Simulation summary

| Formula | Space group | Theory | Result |
|---|---|---|---|
| BaCo₂(PO₄)₂·H₂O | C2 | r2SCAN+U | magnetic moment per atom 0.00 Bohr magnetons per atom |
| BiMoSbO₆ | C2 | HSE06 | theoretical direct gap E_g^dir 3.47 eV; D_calc 6.56 g/cm³; energy relative to competing phases 21 meV per atom |